DFT-HSE06 gives ScBiO3 (Cc) (+3% biaxial strain in the (001) plane, other dimensions held) a calculated smallest direct gap of 4.366 eV, an energy relative to the unstrained cell of 14.56 meV/atom and a mean in-plane stress, positive in tension of 5.285 GPa.